Computed values

With r²SCAN, we obtain for L12 PuAl₃ a volume of 19.1 Å³ per atom.

With GGA-PBEsol, we obtain for SiGe₃N₄O₂ [#1] ((001) biaxial strain, ε_∥ = +4.5%, ε_⊥ = 0) a hole mass (harmonic mean over directions) of 3.827 m_e and a mean in-plane stress, positive in tension of 11.17 GPa.

With DD-RSH-CAM, we obtain for CdTiSeO₆ [#163] (constrained to the CdTiTeO₆ lattice) a calculated band gap of 4.10 eV.

Calculations on Ti₄Al₃ [#191] (+2% [11-20] uniaxial strain) with GGA-PBEsol yield a volume of 16.1 Å³ per atom.

Calculations on Au₃Mg₄ [#139] with PET-OMat-S (machine-learned potential) yield a bulk modulus of 63 GPa.

Calculations on Cs₂Zn₂SbP [#59] with GGA-PBEsol yield an energy relative to the P-6m2 order with 0% unlike pairs of -39.69 meV/atom.

With HSE, we obtain for RbKHgTe [F-43m] a bulk modulus of 14 GPa.

With WC, we obtain for CoFeAs [F-43m] a density of states within about 0.2 eV of the Fermi level of 1.214 states/eV per atom, a mean Fermi velocity of 2.673 10⁵ m/s, a spin polarisation near the Fermi level of -60.45 % and a largest spin moment on one atom of 1.143 μB.